First-principles data

Within HSE06 on r2SCAN geometries, an O atom (bonded to 2 Ga and 1 Zn; 3.72 Å from the defect) at an O vacancy holding one H (charge +1; as H on metal; the missing O was bonded to 2 Ga and 1 Zn; nearest metals Ga at 1.8 Å, Zn at 1.8 Å, Ga at 2.9 Å, Zn at 3.8 Å and Ga at 3.9 Å) in a-InGaZnO4 (remark: such values missed their lab check; a learned potential made the glass) is found to have an oxygen-17 quadrupolar coupling C_Q of 4.93 MHz. Within r2SCAN, an O atom (bonded to 2 In and 2 Zn; 2.86 Å from the defect) at an O vacancy holding two H (charge +2; as one H on metal and a hydroxyl; the missing O was bonded to 1 In, 1 Ga and 2 Zn; nearest metals In at 1.8 Å, Zn at 2.0 Å, Zn at 2.2 Å, Ga at 2.4 Å and Zn at 3.6 Å) in amorphous 2:1:1 indium-gallium-zinc oxide (remark: such values missed their lab check; a learned potential made the glass) is found to have an oxygen-17 quadrupolar coupling C_Q of 2.53 MHz and an asymmetry ηQ of the quadrupole coupling tensor of 0.77.